DFT results

Calculations on a defect pair of interstitial H and a S substitutional in cubic diamond (C) (q = 0, S = 1/2, approximate Cs symmetry) with DD-PBE0 on HSE06 geometries yield a net spin on all the C atoms of 0.68 electrons, a net spin on all the H atoms of 0.02 electrons and a net spin on all the S atoms of 0.31 electrons.
With r2SCAN on HSE06 geometries, we obtain for Cl on C's site next to interstitial N in 4H-SiC [P63mc] (4H polytype, charge -1, spin 1/2, on the hexagonal site of C, about Cs symmetry) a net spin on all the C atoms of 0.37 electrons, a net spin on all the Cl atoms of 0.01 electrons, a net spin on all the N atoms of 0.00 electrons and a net spin on all the Si atoms of 0.61 electrons.
With HSE, we obtain for a defect pair of Zr at the Si position and C at the O position in alpha-quartz SiO$_{2}$ (+1 charge state, S = 1/2, symmetry close to C1) (remark: a lower, rearranged state exists) a net spin on all the C atoms of 0.63 electrons, a net spin on all the O atoms of 0.25 electrons, a net spin on all the Si atoms of 0.05 electrons and a net spin on all the Zr atoms of 0.07 electrons.
With PBEsol on HSE06 geometries, we obtain for a defect pair of F at the O position and C at the O position in ferroelectric orthorhombic HfO$_{2}$ (net charge 0, electron spin 1/2, host O sites with 3 bonds to Hf averaging 2.10 Å and 4 averaging 2.18 Å, symmetry close to C1) (remark: this charge is never the stable one; the electron may be partly the host's own) a net spin on all the C atoms of 0.62 electrons, a net spin on all the F atoms of 0.00 electrons, a net spin on all the Hf atoms of 0.13 electrons and a net spin on all the O atoms of 0.25 electrons.